Task: estimate the r²SCAN+rVV10 result for Sc4SbTe4 (31-2) in C2/m.
Answer: work function Φ 4.0 eV